Computed values

| Crystal | Symmetry | System | Method | Remark | Transition level above the bulk valence band (+1/0, at the core) [eV] |
|---|---|---|---|---|---|
| silicon carbide (SiC) | F-43m | S_C at the C core of the 30° Shockley partial dislocation, Burgers vector 1/6⟨112⟩, line along ⟨110⟩, glide plane (111), core structure: glide set, with its core atoms paired along the line, one defect per 12.3 Å of line | r²SCAN | not checked against measurements | 0.94 |